Computed values

CoAg (R-3m, No. 166) (+1.6% biaxial strain in the (0001) plane, other dimensions held) was studied in DFT-PBEsol, where its net magnetization equals 0.86 Bohr magnetons per atom.

Within DFT-HSE06, Mn3CuPtNi7 (Pmmm) is found to have a net magnetization of 1.45 Bohr magnetons per atom.

cubic LaFeO₃ was studied in DFT-r2SCAN, where its net magnetization equals 0.82 Bohr magnetons per atom. Experimentally, LaFeO3 (orthorhombic perovskite, Pnma) has a saturation moment per atom of 0.0088 μB (single crystal, in a saturating field, weak ferromagnetic moment of canted antiferromagnet).

Within DFT-r2SCAN, TaCo2 (Cmcm) (on the lattice of TaRh2) is found to have a net magnetization of 0.65 Bohr magnetons per atom.

TlNiAlF₆ (P312, No. 149) (+3.6% biaxial strain in the (0001) plane) was studied in mTASK, where its net magnetization equals 0.22 Bohr magnetons per atom.

A 2D sheet of NiO was studied in WC, where its net magnetization equals 0.53 Bohr magnetons per atom.

Ta₂WVTe₈ (P3m1, No. 156) (+1.6% biaxial strain in the (0001) plane) was studied in DFT-HSE06 (remark: doubtful: the k-mesh, or the interpolation on it, may be too coarse), where its net magnetization equals 0.18 Bohr magnetons per atom.

CuAl₂O₄ spinel (+1% uniaxial strain along [001]) was studied in PBEsol+D3(BJ), where its net magnetization equals 0.14 Bohr magnetons per atom.